Simulation summary

K2Pd3Se4 (Fmmm, no. 69)
functional: r²SCAN
mean atomic volume: 25.9 Å³/atom